Simulation summary

formula	symmetry	system	theory	result
BaAg3Sn	Fmm2	-	r2SCAN	volume 26 Å³ per atom
PbGe2Te3	Cm	-1% biaxial strain parallel to (001)	HSE06	theoretical band gap 0.9 eV